According to r2SCAN meta-GGA, a silicon dopant on an arsenic site (site 2 of 5) in Al3Ga3PAs5 in P1 (substitution level 1/10) has a lattice parameter a of 3.973 Å, a lattice parameter b of 6.909 Å, a unit-cell edge length c of 10.58 Å, an average bond length at the dopant site (4 nearest neighbors) of 2.420 Å and a lattice volume change on a per-atom basis of 0.129 %. According to r2SCAN meta-GGA, K substituting for Sr in cubic perovskite SrFeO3 in Pm-3m (1 in 8) has a lattice parameter a of 3.819 Å, an average bond length at the dopant site (12 nearest neighbors) of 2.746 Å and a lattice volume change on a per-atom basis of -0.508 %. At the r2SCAN meta-GGA level, a manganese dopant on a nickel site (site 2 of 5) in Sn3Ni12Sb in P4/mmm (Mn doping level: 8.33%) shows a lattice parameter a of 3.728 Å, a unit-cell edge length c of 14.72 Å, an average bond length at the dopant site (12 nearest neighbors) of 2.634 Å and a lattice volume change on a per-atom basis of 1.980 %. According to DFT (PBEsol), Ir6CoGa5 in Immm has a lattice parameter a of 4.232 Å, a lattice parameter b of 6.008 Å and a unit-cell edge length c of 12.75 Å. According to r2SCAN meta-GGA, AlVLa3S7 in P63 (remark: not the ground state) has a lattice parameter a of 10.12 Å and a unit-cell edge length c of 6.245 Å. At the r2SCAN meta-GGA level, LaHfAu2Ga2 in Amm2 shows a lattice parameter a of 7.283 Å, a lattice parameter b of 4.455 Å and a unit-cell edge length c of 7.717 Å. At the r2SCAN meta-GGA level, MoTi2C2Si in P3m1 shows a lattice parameter a of 3.058 Å and a unit-cell edge length c of 17.69 Å. At the r2SCAN meta-GGA level, In substituting for Cd (site 2 of 3) in Cd3Zn3SeTe5 in P1 (1 in 6) shows a lattice parameter a of 4.431 Å, a lattice parameter b of 7.755 Å, a unit-cell edge length c of 11.72 Å, an average bond length at the dopant site (4 nearest neighbors) of 2.883 Å and a lattice volume change on a per-atom basis of 1.000 %.